Simulation summary

| Formula | Symmetry | System | Theory | Remark | Result |
|---|---|---|---|---|---|
| In3As2Sb | I-4m2 | Sn substituting for Sb, 1 in 5 | PBE0 | doubtful | net spin moment of the cell 1 μB |
| CrSiTe3 | - | neutral Si_Cr defect in a sheet, simulation box of 30 atoms | HSEsol | - | net spin moment of the cell 14 μB; largest spin moment on one atom 3.440 μB |
| SiGe2N4 | P21/m | neutral Ge vacancy (site 1 of 2), 28-atom cell | PBE+D3(BJ) | doubtful: the moment doesn't fit the electron count, so bands are partly filled on this k-mesh | net spin moment of the cell 2.952 μB; largest spin moment on one atom 0.667 μB |
| NaMgBO3 | C2/c | neutral B vacancy, 36-atom cell | PBEsol | - | net spin moment of the cell 3 μB; largest spin moment on one atom 0.814 μB |
| greenockite (CdS) | - | As_S defect, -0.8% equibiaxial strain parallel to (0001), As doping level 25% | r2SCAN | doubtful | net spin moment of the cell 0.190 μB; largest spin moment on one atom 0.069 μB |
| Ta3NbO10 | Pmm2 | W substituting for Ta (7-fold site), 1 in 6 | SCAN | doubtful | net spin moment of the cell 0.333 μB; largest spin moment on one atom 0.128 μB |
| SiO2 | P1, No. 1 | Ga_Si defect (site 4 of 4), 1/8 substitution | PBEsol+D3(BJ) | - | net spin moment of the cell 1 μB; largest spin moment on one atom 0.230 μB |
| Cs2S3 | Cmc21, No. 36 | As_S defect (7-fold site), x_As = 16.7% | PBE | - | net spin moment of the cell 1 μB; largest spin moment on one atom 0.261 μB |
| Sc2InAl2N5 | R-3m, No. 166 | neutral V_Al defect, simulation box of 40 atoms | PBE | doubtful: the moment doesn't fit the electron count, so bands are partly filled on this k-mesh | net spin moment of the cell 1.428 μB; largest spin moment on one atom 0.236 μB |
| n = 2 Ruddlesden–Popper Sr3Ti2O7 | - | La_Sr defect (12-fold site), 1/12 substitution | RPBE | doubtful: the moment doesn't fit the electron count, so bands are partly filled on this k-mesh | net spin moment of the cell 0.553 μB; largest spin moment on one atom 0.063 μB |
| Cs2SnI6 | Fm-3m | S substituting for I, 1 in 24 | PBE | - | net spin moment of the cell 1 μB; largest spin moment on one atom 0.405 μB |
| cotunnite (PbCl2) | Pnma, No. 62 | neutral V_Cl defect (3-fold site), simulation box of 24 atoms | PBEsol | - | net spin moment of the cell 1 μB; largest spin moment on one atom 0.170 μB |
| GeSiO4 | C2 | Al substituting for Si, 1 in 6 | r2SCAN | - | net spin moment of the cell 1 μB; largest spin moment on one atom 0.216 μB |
| ordered Sn0.5Si0.5O2 | Cmmm, No. 65 | neutral V_Sn defect, +1.5% biaxial strain in the (001) plane ({001} in the parent tetragonal cell), 24-atom supercell | r2SCAN | doubtful: the moment doesn't fit the electron count, so bands are partly filled on this k-mesh | net spin moment of the cell 1.888 μB; largest spin moment on one atom 0.246 μB |
| MoTe2 | - | neutral Mo vacancy in a sheet, 36-atom cell | PBEsol | doubtful: the moment doesn't fit the electron count, so bands are partly filled on this k-mesh | net spin moment of the cell 0.555 μB; largest spin moment on one atom 0.040 μB |
| Sc3AlIn2N6 | P31m, No. 157 | neutral V_Sc defect, simulation box of 36 atoms | r2SCAN | - | net spin moment of the cell 3 μB; largest spin moment on one atom 0.573 μB |
| InGaS3 | Cm, No. 8 | Cd_In defect (6-fold site), x_Cd = 25% | PBE | - | net spin moment of the cell 0.999 μB; largest spin moment on one atom 0.339 μB |
| InS | P-6m2, No. 187 | neutral V_In defect (site 2 of 2), 32-atom simulation cell, +3% equibiaxial strain parallel to (0001) | PBE+D3(BJ) | doubtful: the moment doesn't fit the electron count, so bands are partly filled on this k-mesh | net spin moment of the cell 0.778 μB; largest spin moment on one atom 0.065 μB |
| molybdenite (MoS2) | P63/mmc, No. 194 | neutral V_Mo defect, 24-atom simulation cell, +1.5% equibiaxial strain parallel to (0001) | PBE+D3(BJ) | doubtful: the moment doesn't fit the electron count, so bands are partly filled on this k-mesh | net spin moment of the cell 1.81 μB; largest spin moment on one atom 0.255 μB |
| Ba2ZrTiO6 | Fm-3m, No. 225 | Nb_Ti defect, 1/4 substitution | PBE | doubtful | net spin moment of the cell 0.162 μB; largest spin moment on one atom 0.047 μB |
| rock salt LiCl | - | neutral V_Cl defect, simulation box of 32 atoms | PBE+D3 | - | net spin moment of the cell 1 μB; largest spin moment on one atom 0.231 μB |
| LiSr2CoN2 | P42/mnm | neutral N vacancy, 24-atom cell | LDA | - | net spin moment of the cell 7 μB; largest spin moment on one atom 1.475 μB |
| SnSi6C7 | R3m | B substituting for C (site 2 of 7), 4.76% B | mBJ | doubtful | net spin moment of the cell 0.120 μB; largest spin moment on one atom 0.028 μB |
| Cd2SnGeO6 | R3, No. 146 | neutral V_Sn defect, simulation box of 40 atoms | r2SCAN | - | net spin moment of the cell 4 μB; largest spin moment on one atom 0.549 μB |